First-principles data

hexacarbonylchromium in Pnma
functional: PBE
E_form: -0.78 eV/atom